DFT results

FeTi2Si2 (P4/mbm); WC; DOS within ~0.2 eV of E_F 0.613 states/eV per atom; spin polarisation in the vicinity of the Fermi level -11.33 %; maximum local spin moment 0.845 μ_B
HfSn2S4Se2 (Cm); r2SCAN+rVV10; theoretical electronic band gap 0.82 eV
BaSnCl4 (P4/mmm); LDA; hole effective mass m_h* harmonically averaged over directions 1.162 m_e; G_H 13.25 GPa; modulus of elasticity (Hill average) 36.52 GPa; C11 68.20 GPa; C12 44.10 GPa
Sc2AsSb (P4/mmm); PBEsol; lowest zone-centre optic mode frequency (negative when imaginary) 83.03 cm-1
Mg3Zn3S5Se (No. 1); HSE06; maximum first-shell bond length around magnesium 2.558 Å
Mo3PbO8 (No. 71); vdW-DF-C09; DOS within ~0.4 eV of E_F 0.523 states/eV per atom; spin polarisation in the vicinity of the Fermi level 15.84 %; maximum local spin moment 0.803 μ_B
In3AlAs2Sb2 (No. 156); PET-OMAD-S (machine-learned potential); G_H 21.57 GPa; modulus of elasticity (Hill average) 56.33 GPa; C11 74.99 GPa; C12 36.18 GPa; C13 29.37 GPa; C33 96.54 GPa
BaAgAlGa2 (No. 44); PBEsol; DOS within ~0.2 eV of E_F 0.415 states/eV per atom
BaLaFe4O7 (No. 82); HSE06; maximum local spin moment 3.786 μ_B
V2MoS4Se2 (P3m1); HSE06; DOS within ~0.2 eV of E_F 0.055 states/eV per atom; spin polarisation in the vicinity of the Fermi level 11.80 %; maximum local spin moment 1.176 μ_B
IrRu (P-3m1); LDA; volume 13.5 Å3/atom
Mo3NbCN3 (No. 38); r2SCAN; DOS within ~0.2 eV of E_F 0.348 states/eV per atom